## (010)-oriented YNbO4 surface (space group No. 13), 10.8 Å thick film
DFT-PBEsol results
VBM depth below vacuum: 7.07 eV

## ordered In0.5Ga0.5P (space group No. 160), tin replacing indium (Sn_In) (site 1 of 2), 1 in every 8 substituted
DFT-PBEsol results
ΔE_sub: 0.95 eV

## (10-11)-oriented BaCd2Sb2 surface (space group No. 164), 3.7 Å thick film
DFT-PBEsol results
remark: doubtful: it includes the strain energy of another functional's geometry
surface energy: 0.46 J/m^2

## CoCuSbAs (space group P3m1), (11-20) surface, 5.7 Å film
DFT-PBE results
work function Φ: 4.41 eV